DFT results

Task: estimate the r2SCAN+D3(BJ) result for monoclinic ordered HfS₀.₅Te₁.₅ [C2/m] (+3% biaxial strain parallel to (100), zero out-of-plane strain).
Answer: energy relative to the unstrained structure 15.96 meV per atom and average of the two in-plane principal stresses (tension taken as positive) 2.848 GPa

Task: estimate the DFT-PBEsol result for wurtz-stannite FeCu₂SiS₄ (AFM ↑↑↓↓).
Answer: mean distance to the closest neighbouring atom 2.192 Å

Task: estimate the HSE06+D3(BJ) result for monoclinic Sb₄SSeTe₄ [Cm].
Answer: effective mass of electrons 0.18 m₀

Q: What does LDA (VWN) give for PuIn3 [Pm-3m] (remark: not the ground state; doubtful)?
A: The magnetization M is 1.42 Bohr magnetons per atom.

Task: estimate the r2SCAN+D4 result for monoclinic KrF₃ [P2₁/c].
Answer: calculated band gap 2.99 eV

Task: estimate the evGW@r2SCAN result for monoclinic Sn₃Sr₂O₈ [C2/m].
Answer: calculated band gap 5.04 eV

Task: estimate the HSEsol result for tetragonal SnAuPd₂ [P4/mmm] (remark: doubtful: it relaxed to a cell whose proportions differ from the given one's by over 8%).
Answer: softest optical mode frequency at q = 0 (negative if unstable) 55.95 cm-1

Task: estimate the DFT (r2SCAN) result for tetragonal PtIrCoTi [P4₂22].
Answer: formation energy from the elements -0.41 eV per atom

Task: estimate the GFN1-xTB (tight binding) result for trigonal Si₉C₇ [P3m1] (4 GPa).
Answer: density of electronic states g(E) within roughly 0.4 eV on either side of the Fermi level 0.172 states/eV per atom

Q: What does MACE-MPA-0+D3(BJ) (machine-learned potential) give for rhombohedral Bi₄Ir₄TeS₃ [R3]?
A: The volume per atom is 20.5 A^3/atom.

Task: estimate the DFT-PBEsol result for trigonal NbTaSi₃C₅ [P3m1].
Answer: calculated band gap 0.00 eV

Q: What does mTASK give for tetragonal Ag₂SrBaTe₂F₂ [P4mm]?
A: The hole effective mass (harmonic mean over directions) is 0.643 m₀.

Q: What does PBEsol+SOC give for Ta2TiWCo8 [P-4m2] (remark: doubtful: the result may owe much to the strain of another method's geometry)?
A: The density of electronic states g(E) within roughly 0.4 eV on either side of the Fermi level is 1.542 states/eV per atom, the maximum spin magnetic moment on a single atom is 0.573 μB and the max. abs. orbital moment on a single atom is 0.049 μB.

Task: estimate the DFT (r2SCAN) result for hexagonal CrLiRbO₄ [P6₃].
Answer: incompressibility 33 GPa

Q: What does PET-MAD-S 1.6 (machine-learned potential) give for tetragonal AlAg₂BaTe₄ [I4̄2m]?
A: The volume per atom is 31.9 A^3/atom.

Q: What does DFT-PBEsol give for rhombohedral Fe₃Pt₂Mn₃ [R3̄m] (3 GPa) (remark: not the ground state)?
A: The density of electronic states g(E) within roughly 0.2 eV on either side of the Fermi level is 1.077 states/eV per atom, the spin polarisation in the vicinity of the Fermi level is 7.39 % and the maximum spin magnetic moment on a single atom is 3.035 μB.